Simulation summary

Zr3Si3N8 (R3), biaxially strained by -4.5% in the (0001) plane, cell otherwise fixed by TPSS → hole conductivity effective mass (directional harmonic mean) 1.609 m_0
copper(I) chloride, isolated sheet by rSCAN (remark: doubtful) → hole conductivity effective mass (directional harmonic mean) 3.187 m_0
Na6GeWO8 (P2) by GGA-PBEsol (remark: doubtful) → hole conductivity effective mass (directional harmonic mean) 2.525 m_0
Mg6SSe4Te (P3m1) by GGA-PBE → hole conductivity effective mass (directional harmonic mean) 0.513 m_0, arithmetic mean of the Voigt and Reuss shear moduli 15.31 GPa, polycrystalline Young's modulus (Hill) 41.14 GPa, elastic tensor component C11 66.22 GPa, elastic tensor component C12 35.43 GPa
K5AuO2I2 (Pbam) by PBE+D3(BJ) (remark: doubtful: the result may have an error that comes from the set-up or the analysis) → hole conductivity effective mass (directional harmonic mean) 6.789 m_0
alpha-NaH2N, +4.5% strain applied along the [001] axis by GGA-PBEsol (remark: doubtful) → hole conductivity effective mass (directional harmonic mean) 2.829 m_0
LaScAl2O6 (R32) by GGA-PBE → hole conductivity effective mass (directional harmonic mean) 1.016 m_0
ilmenite-type magnesium metastannate (R-3), biaxial ε∥ = -1%, (0001) plane by WC → hole conductivity effective mass (directional harmonic mean) 1.832 m_0, strain energy per atom 2.445 meV/atom, half-trace of the in-plane stress tensor (compression negative) -3.437 GPa
RbAuSe (Cmcm) by PW91 → hole conductivity effective mass (directional harmonic mean) 0.857 m_0
AsSbSeTe2 (R3m) by PBE+D3(BJ) (remark: doubtful: the gap is so narrow that the bands may be inverted) → hole conductivity effective mass (directional harmonic mean) 0.110 m_0
orthorhombic tin selenide (Pnma), biaxial ε∥ = +2.4%, (100) plane by GGA-PBEsol → hole conductivity effective mass (directional harmonic mean) 0.309 m_0; vs measured: unstrained SnSe (orthorhombic, Pnma): hole mass = 0.15 m_e (density-of-states)
ordered In0.5Ga0.5Se, isolated sheet by r²SCAN → hole conductivity effective mass (directional harmonic mean) 3.034 m_0
ordered In0.75Ga0.25Se (P3m1) by PBEsol+D3(BJ) (remark: doubtful: the gap is so narrow that the bands may be inverted) → hole conductivity effective mass (directional harmonic mean) 0.091 m_0
BaSrTi2O6 (P4/mmm), at 1.5 GPa by rev-vdW-DF2 (remark: doubtful) → hole conductivity effective mass (directional harmonic mean) 1.165 m_0
GeSn2N4 (Pm), under an applied pressure of 6 GPa by GGA-PBEsol (remark: doubtful) → hole conductivity effective mass (directional harmonic mean) 1.690 m_0
Cu2ScAlO4 (C2/m) by GGA-PBE (remark: doubtful) → hole conductivity effective mass (directional harmonic mean) 5.774 m_0